Compound, Case, Functional, Remark, Increase in infrared intensity per cell (equivalent single line of the same height) [km/mol]
bare Ru(0001), "gain peak (mostly the bend of CH bonded to two C, Pt and Ru; the lower in wavenumber of 2 such) in the infrared difference spectrum (after less before, reacting groups only, field normal to the surface, 20 cm-1 line width) of the step Pt(MeCp)Me3 → C9H15Pt* + H* (Pt(MeCp)Me3 dissociates at a C-H bond of the ring's methyl), 1.0 nm² cell", r2SCAN+rVV10, not checked against measurements; the product may have lower forms, 2.7
otherwise H-passivated (110) surface of Ge, "gain peak (mostly the scissor of BH2 bonded to Ge) in the infrared difference spectrum (after less before, reacting groups only, field normal to the surface, 20 cm-1 line width) of the step BH3(g) → BH2* + H* (at two bonded surface atoms (bare Ge and bare Ge)), A_cell = 1.4 nm²", r2SCAN+rVV10, not checked against measurements; the product may have lower forms, 13
OH-terminated α-Al2O3(1-102) with 4.1 terminal OH nm⁻² and 4.1 bridging OH nm⁻², "gain peak (mostly the O-H stretch of weakly hydrogen-bonded OH bonded to Al) in the infrared difference spectrum (after less before, reacting groups only, field normal to the surface, 20 cm-1 line width) of the step O-H* + HfCl4 → O-HfCl3* + HCl, A_cell = 1.2 nm²", r2SCAN+rVV10, not checked against measurements; the product may have lower forms, 8.4
"O-capped TiN(111), 1 ML O at next-layer N sites, H on one O in three", "gain peak (mostly the O-H stretch of hydrogen-bonded OH bonded to three Ti; the lower in wavenumber of 2 such) in the infrared difference spectrum (after less before, reacting groups only, field normal to the surface, 20 cm-1 line width) of the step O-H* + MoO2Cl2 → O-MoO2Cl* + HCl, A_cell = 0.9 nm²", r2SCAN+rVV10, not checked against measurements; an idealized termination; the product may have lower forms, 8.2
α-cristobalite SiO2(101) with 4.9 single silanols per nm², "gain peak (mostly the O-H stretch of weakly hydrogen-bonded OH bonded to Si; the higher in wavenumber of 2 such) in the infrared difference spectrum (after less before, reacting groups only, field normal to the surface, 20 cm-1 line width) of the step O-MoOCl3* + NH3 → O-MoOCl2(NH2)* + HCl (earlier: MoOCl4 binds at O-H and loses Cl as HCl), 1.6 nm² cell", r2SCAN+rVV10, not checked against measurements; the product may have lower forms, 18
"NH2/NH-terminated β-Si3N4(10-10) (4.5 NH2 nm⁻², 4.5 NH nm⁻²)", "gain peak (mostly the N-H stretch of weakly hydrogen-bonded NH bonded to two Si; the 2nd highest in wavenumber of 3 such) in the infrared difference spectrum (after less before, reacting groups only, field normal to the surface, 20 cm-1 line width) of the step N-H* + HfCl4 → N-HfCl3* + HCl, A_cell = 1.3 nm²", r2SCAN+rVV10, not checked against measurements; the product may have lower forms, 39
a-InGaZnO4 with 6.9 surface OH sites per nm², "gain peak (mostly the Si-H stretch of SiH2 bonded to two O; the lower in wavenumber of 2 such) in the infrared difference spectrum (after less before, reacting groups only, field normal to the surface, 20 cm-1 line width) of the step O-H* + O-SiH2(NEt2)* → (O)2SiH2* + HNEt2 (earlier: SiH2(NEt2)2 binds at O-H and loses NEt2 as HNEt2), A_cell = 1.2 nm²", r2SCAN+rVV10, "not checked against measurements; one small patch, and a learned potential made the glass; the product may have lower forms", 9.3
"Si(100)-(2×1), with one OH and one H on each dimer, and every OH on the same side of the row", "gain peak (mostly the N-C stretch of CH2 bonded to C and N) in the infrared difference spectrum (after less before, reacting groups only, field normal to the surface, 20 cm-1 line width) of the step O-H* + Hf(NEtMe)4 → O-Hf(NEtMe)3* + HNEtMe, 1.2 nm² cell", r2SCAN+rVV10, not checked against measurements; the product may have lower forms, 24